According to r²SCAN, Zn2VO3(PO4) in No. 8 has a C11 of 148 GPa, a C12 of 93.1 GPa, a C13 of 108 GPa, a C22 of 192 GPa, a C23 of 119 GPa and a C33 of 212 GPa.
At the r²SCAN level, Hf3Fe2Pd in P4/mmm shows a C11 of 252 GPa, a C12 of 98.9 GPa, a C13 of 107 GPa, a C33 of 247 GPa, a C44 of 50.5 GPa and a C66 of 56.2 GPa.
According to r²SCAN, La3PO3 in No. 12 has a C46 of 1.5 GPa.
At the r²SCAN level, Mg3GaSn4 in No. 47 shows a C11 of 69.6 GPa, a C12 of 42.6 GPa, a C13 of 40.4 GPa, a C22 of 60.9 GPa, a C23 of 52.2 GPa and a C33 of 59.8 GPa.
At the r²SCAN+rVV10 level, C11H11ClN2Sn in No. 2 shows a C11 of 13.9 GPa, a C12 of 8.1 GPa, a C13 of 7.4 GPa, a C22 of 19.7 GPa, a C23 of 9.8 GPa and a C33 of 21.8 GPa.
According to r²SCAN, SrMg2Ag4 in No. 139 has a C11 of 96.0 GPa, a C12 of 52.5 GPa, a C13 of 31.1 GPa, a C33 of 96.6 GPa, a C44 of 16.9 GPa and a C66 of 23.0 GPa.
At the r²SCAN level, AgInHfS4 in No. 74 shows a C44 of 30.2 GPa, a C55 of 30.8 GPa and a C66 of 11.4 GPa.
According to r²SCAN, baddeleyite-type ScOF has a C11 of 241 GPa, a C12 of 105 GPa, a C13 of 92.0 GPa, a C22 of 309 GPa, a C23 of 92.0 GPa and a C33 of 288 GPa.
At the r²SCAN+rVV10 level, ZnIn2S4 in No. 160 shows a C11 of 109 GPa, a C12 of 48.6 GPa, a C13 of 28.6 GPa, a C33 of 64.4 GPa, a C44 of 12.5 GPa and a C14 of -3.5 GPa.
According to r²SCAN, SrNi2Cu in No. 166 has a C11 of 197 GPa, a C12 of 66.3 GPa, a C13 of 17.2 GPa, a C33 of 121 GPa, a C44 of 11.1 GPa and a C14 of 3.8 GPa.
According to r²SCAN, Rh3VS4 in P-43m has a C11 of 109 GPa, a C12 of 29.2 GPa and a C44 of 0.4 GPa.
At the r²SCAN level, GdIr2Si2 in No. 129 shows a C11 of 283 GPa, a C12 of 146 GPa, a C13 of 142 GPa, a C33 of 294 GPa, a C44 of 76.3 GPa and a C66 of 73.7 GPa.
According to r²SCAN, Ba2PtAu2 in C2/m has a C11 of 67.3 GPa, a C12 of 38.5 GPa, a C13 of 33.3 GPa, a C22 of 67.9 GPa, a C23 of 38.1 GPa and a C33 of 60.3 GPa.
According to r²SCAN+rVV10, C12H14Cl4CuF2N2 in No. 14 has a C46 of 0.6 GPa.
At the r²SCAN level, Ca2CuIrO6 in No. 2 shows a C45 of -12.5 GPa, a C46 of 8.6 GPa and a C56 of 4.3 GPa.
According to r²SCAN, Mn2Os(CN)6 in No. 162 has a C11 of 90.0 GPa, a C12 of 42.4 GPa, a C13 of 67.0 GPa, a C33 of 128 GPa, a C44 of 48.6 GPa and a C15 of -10.8 GPa.
According to r²SCAN+rVV10, Sr4Bi2O in I4/mmm has a C11 of 90.7 GPa, a C12 of 21.5 GPa, a C13 of 22.7 GPa, a C33 of 76.2 GPa, a C44 of 25.0 GPa and a C66 of 36.0 GPa.
At the r²SCAN level, Ta2Ru3Rh3 in No. 47 shows a C44 of 208 GPa, a C55 of 214 GPa and a C66 of 200 GPa.
At the r²SCAN level, HfTi2AlN in No. 63 shows a C44 of 99.1 GPa, a C55 of 131 GPa and a C66 of 135 GPa.
At the r²SCAN+U level, Ba6Co5O15 in No. 1 shows a C44 of 60.4 GPa, a C55 of 60.1 GPa, a C66 of 61.8 GPa, a C14 of 10.8 GPa, a C15 of 6.3 GPa and a C16 of 8.1 GPa.
According to r²SCAN+rVV10, Au3Sn2Te2 in No. 12 has a C44 of 12.2 GPa, a C55 of 16.7 GPa, a C66 of 14.9 GPa, a C15 of -9.2 GPa, a C25 of -2.4 GPa and a C35 of -1.5 GPa.
At the r²SCAN level, Rb3Ir2H9 in No. 194 shows a C11 of 33.1 GPa, a C12 of 14.7 GPa, a C13 of 9.3 GPa, a C33 of 39.8 GPa and a C44 of 7.0 GPa.
At the r²SCAN level, Mg3Ga2Al2 in No. 71 shows a C44 of 24.1 GPa, a C55 of 18.7 GPa and a C66 of 25.2 GPa.
At the r²SCAN+U level, Sr2Mn3O8 in No. 12 shows a C11 of 202 GPa, a C12 of 73.1 GPa, a C13 of 99.9 GPa, a C22 of 223 GPa, a C23 of 106 GPa and a C33 of 230 GPa.